Computed values

Compound & Space group & Functional & Result \\
\hline
strontium lanthanum oxide (Sr3La4O9) & Cc & r²SCAN+U ΔSCF, scaled to measurement & estimated E_abs (Ce³⁺, lowest 4f→5d) 2.68 eV \\
La2Rh4Bi3 intermetallic & Cmce & r2SCAN meta-GGA & crystal density 11.01 g/cm3; decomposition energy (negative if stable) 44 meV per atom; atomisation energy per atom 4.64 eV per atom; N(EF) 0.63 per eV per atom \\